DFT results

Calculations on ordered Mg0.5Zn0.5Se (R3m) (-1.5% biaxial strain in the (0001) plane) with r2SCAN yield an E_strain of 3.891 meV per atom and an avg. in-plane stress (+ = tension) of -1.677 GPa. Calculations on ZnHgSeTe (P3m1) (-3% biaxial strain in the (001) plane) with PET-OMAD-S (machine-learned potential) yield an E_strain of 12.38 meV per atom and an avg. in-plane stress (+ = tension) of -2.464 GPa. Calculations on Sc2AlN3 (I4/mmm) (+2% biaxial strain in the (001) plane) with MACE-MPA-0 (machine-learned potential) yield an E_strain of 8.302 meV per atom and an avg. in-plane stress (+ = tension) of 5.931 GPa. Calculations on ZnInAsSe (R3m) (-1% biaxial strain in the (0001) plane) with r2SCAN yield an E_strain of 1.966 meV per atom and an avg. in-plane stress (+ = tension) of -1.261 GPa. Calculations on cubic InN (+1.6% biaxial strain in the (001) plane) with vdW-DF2 yield an E_strain of 3.047 meV per atom and an avg. in-plane stress (+ = tension) of 1.845 GPa. With SCAN, we obtain for NiAs-type BaO (P63/mmc) (+2.4% uniaxial strain along [1-100]) an E_strain of 2.667 meV per atom and a uniaxial stress (tension positive) of 1.836 GPa. Calculations on ScGaN2 (R-3m) (+2% uniaxial strain along [0001]) with PBEsol yield an E_strain of 4.902 meV per atom and a uniaxial stress (tension positive) of 7.800 GPa. With r²SCAN+rVV10, we obtain for CoAsO4 (C2/m) (+2.4% biaxial strain in the (100) plane, other dimensions held) an E_strain of 19.43 meV per atom and an avg. in-plane stress (+ = tension) of 12.08 GPa.